LaNi2 (Fd-3m), constrained to the LaRh2 lattice by HSE06 hybrid DFT (remark: doubtful: the cells may be in different spin or electronic states, so their differences needn't come from the stated change; without LO-TO splitting) => highest optical phonon frequency at Γ 172 cm-1
CaMn2Bi2 (P-3m1) by SevenNet-0 (machine-learned potential) (remark: not the ground state; without LO-TO splitting) => highest optical phonon frequency at Γ 142 cm-1